Simulation summary

Formula  Symmetry  System  Functional  Remark  Result  experiment
SnGeO₄  #14  (010) surface, 9.3 Å thick film  HSE06 hybrid DFT  -  calculated band gap Eg 3.39 eV  -
Bi₂SSeTe  #160  two-dimensional structure, 3-layer stack  HSE06@PBE  doubtful  VBM depth below vacuum 5.91 eV  -
CaO (calcia)  -  (110) surface, 6.8 Å thick film  PET-MAD-S 1.6 (machine-learned potential)  -  surface energy per unit area 1.63 J/m^2  CaO (Fm-3m): mean surface energy = 1.31 J/m² (heat of solution)
InGaSb₂  #156  substitutional Ge impurity at the Sb site (site 5 of 6), 1 in every 18 substituted  DFT-LDA  -  cell length a 4.416 Å; c 21.57 Å; mean dopant-site bond length (CN = 4) 2.531 Å; ΔV/V (per-atom volumes) -1.390 %  -
YLuNb₂O₈  #1  -  MACE-MPA-0 (machine-learned potential)  -  bulk modulus 156 GPa  -
FeB-type titanium monosilicide  -  neutral interstitial B atom, 32-atom cell, Si-rich growth conditions  DFT (PBE)  -  defect formation enthalpy ΔHf 1.37 eV  -
Al₂SeS  #187  neutral interstitial S, 72-atom supercell, referenced to the pure elements  PBE+D3(BJ)  -  defect formation enthalpy ΔHf -1.21 eV  -
La₃AgSiS₇  #173  -  r2SCAN meta-GGA  -  E_f -1.88 eV/atom  -